Calculated properties

We ran SevenNet-0+D3(BJ) (machine-learned potential) on WMoSe4 in Pm and found that its E − E(P6̄m2 order, 0% unlike pairs) is 2.263 meV atom⁻¹. When Cs₂AgAuS₂ in #51 is calculated with PET-MAD-S 1.6 (machine-learned potential), the E − E(P6̄m2 order, 0% unlike pairs) is 2.264 meV atom⁻¹.